With band alignment (HSE06, as a correction to r²SCAN+rVV10), we obtain for the (100) face of o-holmium manganite (remark: 4f levels left out) a lowest barrier to carrier injection from silicon with the HSE06 hybrid functional of 0.16 eV, a HSE06 hole injection barrier from silicon at the most stable surface of 0.16 eV and a CBO vs Si (HSE06, most stable facet) of 1.33 eV. Calculations on the (100) face of perovskite calcium titanium trioxide [Pnma] with band alignment (HSE06, as a correction to r²SCAN+rVV10) (remark: about 0.3 eV more on a face of like energy) yield a lowest barrier to carrier injection from silicon with the HSE06 hybrid functional of 0.73 eV and a CBO vs Si (HSE06, most stable facet) of 0.73 eV. With band alignment (HSE06, as a correction to r²SCAN+rVV10), we obtain for the (100) face of Ga4SnSb2Se [I-42m] (remark: about 0.4 eV more on a face of like energy) a lowest barrier to carrier injection from silicon with the HSE06 hybrid functional of -1.05 eV and a HSE06 hole injection barrier from silicon at the most stable surface of -1.05 eV.